Calculated properties

## Mo(110) (clean surface), surface Mo atom (bonded to 10 Mo, and to N of the adsorbate; 0.1 Å above the adsorbate-free surface's top heavy atom; one of 2 alike) beside intact adsorbed N2H4, coverage 0.89 × 10¹⁴ cm⁻²
r²SCAN ΔSCF on r²SCAN+rVV10 geometries results
Mo 3d5/2 core-level binding energy (CLBE, Fermi-level reference, aligned to one measured peak): 227.78 eV
Mo 3d5/2 CLS relative to the substrate component: -0.11 eV
initial-state Mo 3d5/2 chemical shift referenced to the substrate signal: 0.01 eV
relaxation contribution to the Mo 3d5/2 chemical shift with respect to the substrate peak: -0.12 eV